Computed values

Mo(110) (clean) vs. a-SiO2 (4.1 OH nm⁻²), initial uptake of tricarbonyl(trimethylenemethane)ruthenium after the inhibitor (dimethylamino)trimethylsilane (100 Pa; a layer with a one-molecule gap in each cell wherever it stays), precursor pressure at the surface 10 Pa
functional: transition-state theory on rev-vdW-DF2//r²SCAN+rVV10 (no better than guessing on published processes)
remark: this method missed its lab check on sticking probabilities; first steps on ideal surfaces, not a film's selectivity; one patch of a glass that a learned potential made; the reference surface relaxed to a lower form; the slab has a lower form; this approach missed its lab check on selectivity; uptake on Mo(110) may be too high; uptake on SiO2 is rough
log10 of the uptake rate on Mo(110) over that on SiO2 (150 °C): 20.2